cubic C (#227), three-layer twin on (111), both interfaces combined by r2SCAN (remark: not checked against measurements) → planar fault energy 245 mJ/m², unrelaxed fault energy 298 mJ/m²
Ge, As at a substitutional site, q = +1, n_def = 1 × 10²⁰ cm⁻³, no scattering by free carriers by HSE06 (partly with r2SCAN force constants) + T-matrix and Boltzmann transport (remark: the same calculation in r2SCAN missed its lab check on dopants that give free carriers) → LTC at room temperature with a 20 nm boundary MFP 8.48 W/m-K, LTC at room temperature with a 100 nm boundary MFP 19.5 W/m-K, LTC at room temperature with a 1000 nm boundary MFP 37.5 W/m-K
rhombohedral Bi2Te3 (#166), Cu at an interstitial site, chemical potentials referenced to the elemental phases by HSE06 (remark: a lower state may be missing; not checked against measurements) → defect formation enthalpy with the Fermi energy at midgap 0.19 eV, stable charge state q at midgap EF 1 e, charge-state +1 formation energy (EF at the VB maximum) -0.23 eV
amorphous SiO2 with 4.1 OH per 100 Å² of surface, inhibitor layer of 1,2-ethanedithiol (bound by ethanedithiol → C2H5S2* + H*, opening a bond of the surface), 1.45 nm² slab cell, inhibitor loading 0.7 molecules/nm² by r2SCAN+rVV10 (remark: one patch of a glass that a learned potential made; sensitive to the site; the slab has a lower form; this layer may not form) → A_vdW/A_surface, with A_vdW the area covered by the molecules' van der Waals spheres 0.24, diameter of the widest gap between adsorbed molecules 7.5 Å, average height of each molecule's highest atom above the surface 3.0 Å
SiO2 (nitrided) on SiC (4H polytype, polar planes), O vacancy (charge 0; 2.0 Å into the amorphous SiO2 from the interface at the Si face (0001) of 4H-SiC; nearest its centre are Si at 1.5 Å, Si at 1.5 Å and O at 2.5 Å) in a stack by PBEsol on HSE06 geometries (remark: atoms' shifts narrowly missed their lab check; one small model of the interface) → defect-induced chemical shift of the silicon 2p binding energy (initial state, one atom, lower-valued of 2 environments at 1.5 Å from the defect centre) -0.25 eV, defect-induced Si 2p core-level binding energy shift (initial-state approximation, single atom at 1.5 Å from the defect centre, higher-valued of 2 groups there) -0.14 eV, initial-state O 1s XPS shift produced by the defect at a single atomic site 2.5 Å from its center 0.06 eV, initial-state contribution to the defect-induced O 1s binding-energy shift ΔEB, averaged over 2 atoms 2.6 Å from the defect center (algebraically lower of 2 distinct shifts at that distance) -0.03 eV, defect-induced O 1s core-level binding energy shift (initial-state approximation, single atom at 2.6 Å from the defect centre, higher-valued of 2 groups there) 0.00 eV, initial-state N 1s XPS shift produced by the defect at a single atomic site 2.7 Å from its center -0.01 eV
amorphous InGaZnO4 of low density (4.75 g/cm³), In atom (bonded to 6 O at 2.05 to 2.33 Å), defect-free, quenched sample 1 by r2SCAN with semicore states (remark: such values missed their lab check, which had only other elements; a learned potential made the glass) → C_Q(¹¹⁵In) -252 MHz
a-InGaZnO (In:Ga:Zn = 1:1:4), Zn atom (with a share of the trapped electrons; neighbours O at 1.92, 1.98 and 2.05 Å; nearest metal In at 2.58 Å; 2.47 Å from the defect) at interstitial H (charge -1; as a hydroxyl; nearest metals Zn at 2.4 Å, Zn at 2.5 Å, Ga at 2.5 Å, Ga at 2.8 Å and In at 3.2 Å) by LAK ΔSCF on r2SCAN geometries (remark: not checked against measurements; a learned potential made the glass; it may ionize in a larger cell; metals trap two of the electrons, and in HSE06 such forms are almost never as stable as charge +1; includes a lasting rearrangement of the glass; without the cell's charged background, about 0.2 eV higher per unit of positive charge) → ΔEB(Zn 2p) with respect to the pristine-film Zn average -0.29 eV
gas-phase ion-pair formation e⁻ + AuCl(CNMe) → AuCl⁻ + CNMe⁺ + e⁻, CNMe: methyl isocyanide by CCSD(T)//ωB97X-D3(BJ) (remark: not checked against measurements) → thermodynamic threshold energy at 0 K 11.93 eV
gaseous Ni(OAc), name: (acetato)nickel by ωB97X-D3(BJ) → zero-point vibrational energy (ZPVE) 1.396 eV, harmonic frequency of the softest vibrational mode 21 1/cm, highest harmonic vibrational frequency 3191 1/cm
dissociation of GeFCl3⁻ into GeFCl2 and Cl⁻ in the gas phase by ωB97M-V//ωB97X-D3(BJ) (remark: not checked against measurements) → energy change on dissociation at 0 K 2.17 eV
gas-phase protolysis SiH3N(CH3)2 + CH3OH → SiH2(N(CH3)2)(OCH3) + H2 by PW6B95-D3(BJ)//ωB97X-D3(BJ) (remark: the same calculation in ωB97M-V missed its lab check on activation energies) → 298 K activation enthalpy for the singlet channel measured from the separated-reactant asymptote 108.5 kJ mol⁻¹
a free-standing (100) film of 6 cation layers cut from monoclinic (P21/c) ZrO2, with 2 × (O replaced by NH) on each face per 28 Å² cell by HSE06 on r2SCAN+rVV10 geometries (remark: not checked against measurements; sensitive to the arrangement of H; the k-mesh can miss a band edge) → bulk-referenced electron affinity (average of the two surfaces) 1.60 eV
cyclo[CH2CH2CH2CH2CH2CH] adsorbed on Al-terminated γ-TiAl(110) by RPBE//rev-vdW-DF2 (remark: the same calculation in rev-vdW-DF2 missed its lab check) → formation energy referenced to gas-phase CH4 and H2 5.71 eV
atomic Br adsorbed on Si-terminated, (111)-oriented C54-TiSi2 precovered with 8.8 × 10¹⁴ Si atoms/cm², in-plane cell area 1.36 nm² by rev-vdW-DF2 (remark: this method missed its lab check on clean surfaces) → adsorption energy (negative values indicate binding) -2.75 eV, change in E_ads with respect to the pristine surface (positive = less strongly bound) 0.11 eV
HfO2 on Si(001) with an interfacial SiO2 layer, Si atom (bonded to 1 H at 1.59 Å and 3 Si at 2.33 to 2.34 Å; bonded to the added H; 7.0 Å into the Si from the Si/SiO2 interface at the channel's upper face) at interstitial H (charge +1; 7.8 Å into the Si from the Si/SiO2 interface at the channel's lower face) in a stack by HSE06 ΔSCF (remark: atoms' shifts narrowly missed their lab check; one small model of the interface; the frozen core made Si's shifts 12% too large in test molecules) → silicon 2p core-electron binding energy relative to its average inside the Si with the defect absent 1.06 eV
gaseous PtO2, name: platinum dioxide by CCSD(T)//ωB97X-D3(BJ) (remark: a large triples correction) → adiabatic ionization energy 12.08 eV
the reaction BCl3* → BCl2* + Cl* on Mo(111) by RPBE//rev-vdW-DF2 → activation energy from the adsorbed reactant 0.03 eV, saddle-point energy with respect to the gaseous reactant -1.50 eV
atomic F adsorbed on Si-terminated IrSi(011) (axes b < a < c) by detailed balance with unit sticking on rev-vdW-DF2 (remark: this method missed its lab check on binding energies) → log10(k_des/s⁻¹) at 200 °C -43.6, log10(k_des/s⁻¹) at 300 °C -33.4, log10(k_des/s⁻¹) at 400 °C -26.3
Si–Ge bond-breaking step for Si(OSiH3)3-GeH3 + HF2⁻ in aqueous solution (cluster model of the SiGe underlying the native oxide), microsolvated by 3 extra waters, 1 mol/L etchant, associative route by ωB97M-V/C-PCM//B3LYP-D4 (remark: this method missed its lab check) → relative free energy of the product complex (PC) at 25 °C, with the sum of the isolated reactants set to zero -92.3 kJ mol⁻¹
SiF2 on W(110) by rev-vdW-DF2 → minimum adsorbate–surface Si–W distance 2.52 Å, minimum adsorbate–surface F–W distance 2.40 Å, longest F-Si bond length in the adsorbate 1.72 Å
near-interface Ga dangling bond with three N back-bonds at Si3N4 on both polar faces of GaN, 0.6 Å into the GaN from interface 1, the Ga face, (0001), of GaN against Si3N4, total charge 0, reaction: Ga-H + H′2 → Ga-H′ + HH′ by r2SCAN+rVV10 (remark: one path at one site in one model; the H2 is bound to the site; not checked against measurements) → forward reaction barrier 0.72 eV
orthorhombic Cd2Sr (#74), r2SCAN-optimized geometry with lattice parameters a < b < c by LAK → ballistic-limit conductance per cross-sectional area, current crossing the (001) plane 0.359 ×10¹⁵ S/m², ballistic-limit conductance per cross-sectional area, current crossing the (100) plane 0.378 ×10¹⁵ S/m², ballistic-limit conductance per cross-sectional area, current crossing the (010) plane 0.363 ×10¹⁵ S/m², ballistic-limit conductance per cross-sectional area, current crossing the (110) plane 0.374 ×10¹⁵ S/m², ballistic-limit conductance per cross-sectional area, current crossing the (101) plane 0.380 ×10¹⁵ S/m², ballistic-limit conductance per cross-sectional area, current crossing the (011) plane 0.367 ×10¹⁵ S/m²
gas-phase reaction [AlMe2(NEtMe)]2 → 2 AlMe2(NEtMe) by a collision-limit estimate on r2SCAN-D4//PBE0-D3(BJ) (remark: not checked against measurements) → log10 of an upper bound on the high-pressure rate constant in s⁻¹ at 200 °C -3.3, log10 of an upper bound on the high-pressure rate constant in s⁻¹ at 300 °C 0.9, log10 of an upper bound on the high-pressure rate constant in s⁻¹ at 400 °C 3.8
amorphous Si46N32C26H28 (SiCN:H, [H] = 21 at.%), one CH4 molecule, lowest-energy solute site in one amorphous cell, centred 1.74 Å from the nearest atom of the solute-free host, minimum solute–host separation r(H–H) = 2.13 Å by PBE0-D3(BJ) on r2SCAN+rVV10 geometries (remark: not checked against measurements; the glass is a bond-switching model; bonds of the glass change; for the intact gas, which may also react with the glass; counted from a lower form of the glass) → gas insertion energy E_ins (w.r.t. the free gas, negative for binding) -0.38 eV